DFT results

SevenNet-0+D3(BJ) (machine-learned potential) predicts that ZnSeSC₂O₆F₆ [R3, No. 146] has an E_f of -1.29 eV/atom. DFT-PBEsol gives MgZn₂Hg₂Te₅ [Imm2, No. 44] an E_f of -0.37 eV/atom. DFT-r2SCAN predicts that Hf2Ti2CN3 [Pmmm] has an E_f of -1.79 eV/atom. DFT-PBEsol gives Ba2MgIn3 [Cm] an E_f of -0.45 eV/atom. LAK predicts that Cd₂TiSe₂S₂ [Fmm2, No. 42] has an E_f of -1.01 eV/atom. AM05 predicts that In₂Ga₂AlP₅ [R3m, No. 160] has an E_f of -0.32 eV/atom. r2SCAN+rVV10 predicts that Nb3CoAl3Ge2 [P-62m] has an E_f of -0.41 eV/atom. DFT-r2SCAN gives Ga₄AlAs₄N [P1, No. 1] an E_f of -0.47 eV/atom. DFT-HSE06 predicts that Ti₃C₂ [R3m, No. 160] (remark: doubtful: it includes the strain energy of another functional's geometry) has an E_f of -0.87 eV/atom. DFT (LDA) predicts that TiWN₂ [I4₁/amd, No. 141] (remark: doubtful: it includes the strain energy of another functional's geometry) has an E_f of -1.23 eV/atom. DFT-HSE06 gives In₃As₂Sb [Pmn2₁, No. 31] (remark: doubtful: it includes the strain energy of another functional's geometry) an E_f of -0.30 eV/atom. r2SCAN+rVV10 predicts that AgCu3Al2 [Cmmm] has an E_f of -0.12 eV/atom. DFT-PBEsol gives Mn₂RhIn [F4̄3m, No. 216] (remark: not the ground state) an E_f of 0.07 eV/atom. DFT-r2SCAN gives Ti₃Al [Pmmn, No. 59] an E_f of -0.30 eV/atom. Experiment gives Ti3Al (ε) a formation enthalpy of -110 kJ/mol. MS0 gives Sr2IrZnC [P4/mmm] (remark: doubtful: it includes the strain energy of another functional's geometry) an E_f of -0.09 eV/atom. DFT (LDA) predicts that Ti2S3Se [Pm] (remark: doubtful: it includes the strain energy of another functional's geometry) has an E_f of -1.36 eV/atom.